First-principles data

| Formula | Symmetry | System | Theory | Remark | Substitution energy [eV] |
|---|---|---|---|---|---|
| C3 Mo1 Si1 Ta1 | No. 156 | B(C) (next to 3 Mo and 1 Ta), substitution level 1/12 | TM | doubtful: it includes the strain energy of another functional's geometry | 0.57 |
| monoclinic ordered Sn0.375Si0.625 | Pm | erbium incorporated on the tin sublattice (site 1 of 3), 1 out of 12 | r²SCAN | doubtful: it includes the strain energy of another functional's geometry | 0.70 |
| Al1 B3 P4 | No. 160 | Sb(P) (site 3 of 4), substitution level 1/16 | AM05 | doubtful: it includes the strain energy of another functional's geometry | 1.69 |
| Sc3NiAu2 | P4/mmm | Cu substituting for Au, 1 in 8 | vdW-DF-cx | doubtful: it includes the strain energy of another functional's geometry | 1.11 |
| Ir1 O6 Sc2 | No. 136 | Yb(Sc), substitution level 1/8 | r²SCAN | doubtful | 1.36 |
| Ga5 In2 P3 Sb4 | No. 1 | Mg(Ga) (site 3 of 5), substitution level 1/15 | HSE | - | 0.58 |
| Cs1 Si1 Te3 | No. 9 | I(Te) (site 2 of 6), substitution level 1/24 | HSE | - | 0.38 |
| Lu1 Nb1 O8 Si2 | No. 82 | Ge(Si) (site 2 of 2), substitution level 1/8 | GGA-PBEsol | - | 3.31 |